Computed values

According to rigid-ion Morse (force field), BaSrSnTiO6 (space group Pmmm) has a bulk modulus of 160 GPa. At the MACE-MPA-0 (machine-learned potential) level, CdO6Sn2Zn (space group R3) shows a bulk modulus of 129 GPa. At the DFT-PBEsol level, AlGa3N4 (space group P-43m) shows a bulk modulus of 191 GPa. According to PET-OMat-S+D3(BJ) (machine-learned potential), AlGaInN3 (space group Cm) has a bulk modulus of 162 GPa. According to PET-OMat-S (machine-learned potential), Rb4PCl (space group Pmn21) has a bulk modulus of 7 GPa. When BP (F-43m) is measured, the bulk modulus is 173 GPa. At the DFT-PBEsol level, zinc-blende boron phosphide shows a bulk modulus of 169 GPa. At the DFT-r2SCAN level, Ga2GeLi2Si (space group P-4m2) shows a bulk modulus of 62 GPa. At the MACE-MPA-0+D3(BJ) (machine-learned potential) level, Ga2In2SSe3 (space group P3m1) shows a bulk modulus of 29 GPa. At the DFT (LDA) level, As3PSc4 (space group Pm-3m) shows a bulk modulus of 101 GPa. At the DFT-PBE level, AsGa4P3 (space group P-43m) shows a bulk modulus of 72 GPa. According to revPBE, KO8RbTc2 (space group I-4) has a bulk modulus of 13 GPa. At the PET-OMAD-S (machine-learned potential) level, GeSiW (space group I4mm) shows a bulk modulus of 200 GPa. According to SevenNet-0 (machine-learned potential), BrClH4Li2O2 (space group P21/m) has a bulk modulus of 24 GPa. According to PET-MAD-S 1.6+D3(BJ) (machine-learned potential), Ge4N8SiSn (space group Pm) has a bulk modulus of 155 GPa. At the PET-OMAD-S (machine-learned potential) level, CrLiNaO4 (space group Cmcm) shows a bulk modulus of 44 GPa. According to PET-OMat-S (machine-learned potential), AlN2Ti (space group P3m1) has a bulk modulus of 191 GPa. At the DFT-PBEsol level, CO8Si3 (space group C2) shows a bulk modulus of 33 GPa. At the SevenNet-l3i5 (machine-learned potential) level, Ga2AlAsSb2 (space group P3m1) shows a bulk modulus of 42 GPa. According to DFT-PBE, CHf4N3 (space group Pm-3m) has a bulk modulus of 258 GPa. According to DFT-r2SCAN, cooperite (platinum monosulfide) has a bulk modulus of 145 GPa. At the DFT-PBEsol level, Sn2CdZnO4 (space group P4/mmm) shows a bulk modulus of 125 GPa. At the MACE-MPA-0 (machine-learned potential) level, CTaV (space group P3m1) shows a bulk modulus of 248 GPa. At the MEAM (force field) level, Co2Cu (space group C2/m) shows a bulk modulus of 172 GPa. According to PET-MAD-S 1.6 (machine-learned potential), CGe3Si3Sn (space group Cm) has a bulk modulus of 87 GPa. At the GFN1-xTB (tight binding) level, AlIn2Ga3N6 (space group C2/m) (remark: doubtful: the cell is unstable against strain in DFT) shows a bulk modulus of 118 GPa. According to MACE-MPA-0 (machine-learned potential), GaInN4Sc2 (space group I4/mmm) has a bulk modulus of 184 GPa. According to PET-MAD-S 1.6 (machine-learned potential), Ge2NbSe2Ta3 (space group C2) has a bulk modulus of 168 GPa. According to rigid-ion Morse (force field), Sc2MgZnAl2O8 (space group Imm2) has a bulk modulus of 187 GPa. According to PET-OMat-S (machine-learned potential), GePd6Si2 (space group P-6) has a bulk modulus of 165 GPa. In experiments on InN (wurtzite, P63mc), the bulk modulus is 125 GPa (X-ray diffraction). According to PET-MAD-S 1.6 (machine-learned potential), zinc-blende indium(III) nitride has a bulk modulus of 139 GPa. At the PET-OMat-S (machine-learned potential) level, CrMoO6 (space group Pmc21) (remark: doubtful: it relaxed to a cell whose proportions differ from the given one's by over 8%) shows a bulk modulus of 10 GPa. At the MACE-MPA-0 (machine-learned potential) level, Cu2MnSn (space group Cmcm) shows a bulk modulus of 91 GPa.